1. 4H-silicon carbide [P6₃mc, no. 186], point defect Cl(C), 4H polytype, charge 0, spin 1/2, on the hexagonal site of C, about Cs symmetry, nucleus: Si with 4 C at 1.89 to 1.90 Å and 1 Si at 2.64 Å, 2.64 Å from the atom with the most spin: r2SCAN on HSE06 geometries atomic spin population (Voronoi partitioning) 0.054 electrons
2. silicon, point defect Fe(Si), charge 0, spin 2, about Cs symmetry, nucleus: Si with 3 Si at 2.33 to 2.37 Å and 1 Fe at 2.39 Å, 2.39 Å from the atom with the most spin, mean of 2 alike: PBEsol on HSE06 geometries (remark: not a gapped ground state in this method) atomic spin population (Voronoi partitioning) 0.097 electrons
3. hafnium oxide [Pca2₁, no. 29], nearest-neighbor Hᵢ–Hᵢ pair, charge +1, spin 1/2, about C1 symmetry, nucleus: Hf with 7 O at 2.05 to 2.22 Å, 4.63 Å from the atom with the most spin: DD-PBE0 on HSE06 geometries (remark: this charge is never the stable one; the electron may be partly the host's own) atomic spin population (Voronoi partitioning) 0.013 electrons
4. low quartz (silica), nearest-neighbor Al(Si)–Hᵢ pair, charge +1, spin 1/2, about C1 symmetry, nucleus: Si with 4 O at 1.60 to 1.61 Å, 3.66 Å from the atom with the most spin: HSE06 (remark: HSE06, which gave the structure, may spread the hole too far) atomic spin population (Voronoi partitioning) -0.002 electrons, s-orbital spin population in the atom's PAW sphere -0.001 electrons, local p-channel spin population (PAW-sphere projection) -0.003 electrons